* gas-phase dissociative electron attachment e⁻ + SiH2(OMe) → SiH(OMe) + H⁻: CCSD(T)//ωB97X-D3(BJ) (remark: not checked against measurements) 0 K thermochemical limit for the reaction 1.56 eV
* gas-phase dissociative electron attachment e⁻ + Si(O)MeCl → SiMeCl + O⁻: PBE0-D3(BJ)//ωB97X-D3(BJ) (remark: not checked against measurements) 0 K thermochemical limit for the reaction 4.65 eV
* gas-phase dissociative electron attachment e⁻ + Rh(C5Me5)(cod) → Rh(cod)⁻ + C5Me5, cod: 1,5-cyclooctadiene: ωB97M-V//ωB97X-D3(BJ) (remark: not checked against measurements; a ground state's spin is unsure) 0 K thermochemical limit for the reaction 3.93 eV
* reaction SnCl₃(O₂CH)(g) + e⁻ → SnCl₃(g) + O₂CH⁻(g): B2GP-PLYP-D3(BJ)//ωB97X-D3(BJ) (remark: not checked against measurements) 0 K thermochemical limit for the reaction 0.12 eV